First-principles data

* reaction Ru(tmm)* → Ru(CH2C(CH)CH2)* + H* on Ru(0001) precovered with 11.8 O per nm², 1.02 nm² cell, tmm: trimethylenemethane: rev-vdW-DF2 (remark: this method missed its lab check on clean surfaces' barriers; the layer rearranges into a higher form than its reference, and a lower one may exist) activation barrier from the adsorbed reactant 1.67 eV, reverse activation barrier from the separately adsorbed products 0.68 eV
* the reaction CH3CH(CH3)N* → CH3C(CH3)N* + H* on Al/Ni-terminated NiAl(110): rev-vdW-DF2 (remark: this method missed its lab check) activation barrier from the adsorbed reactant 0.84 eV
* scission of surface-bound O2 to 2 surface-bound O atoms on the Al/Sc termination of Al3Sc(111): RPBE//rev-vdW-DF2 (remark: it probably has a faster way to split) activation barrier from the adsorbed reactant 0.01 eV, energy of the transition state relative to the gas-phase reactant -2.85 eV
* reaction Ti(C2H4)CpCl2* → TiCpCl2* + C2H4* on Al-terminated γ-TiAl(110): r2SCAN+rVV10//rev-vdW-DF2 (remark: the same calculation in rev-vdW-DF2 missed its lab check; the slab's lower magnetic state isn't used) activation barrier from the adsorbed reactant 0.49 eV